* α-FeSi<sub>2</sub>/Si(001), with Ge segregated at the interface: r2SCAN meta-GGA interface energy E<sub>int</sub> 1.23 J/m²